Q: What does DFT-HSE06 give for Au2AgGa (space group I4/mmm)?
A: The lowest zone-center optical phonon frequency (negative if imaginary) is 50.96 cm^-1.

Task: estimate the DFT-PBEsol result for In2Al2N3Sb (space group Pm) (+1.5% biaxial strain in the (100) plane).
Answer: lowest zone-center optical phonon frequency (negative if imaginary) 65.30 cm^-1

Task: estimate the PET-OMat-S (machine-learned potential) result for Sc₂Te (space group I4/mmm, no. 139) (-1.5% (001) biaxial strain).
Answer: lowest zone-center optical phonon frequency (negative if imaginary) 86.07 cm^-1

Task: estimate the PET-OMAD-S (machine-learned potential) result for AuPd₂La (space group R3̄m, no. 166).
Answer: lowest zone-center optical phonon frequency (negative if imaginary) 33.66 cm^-1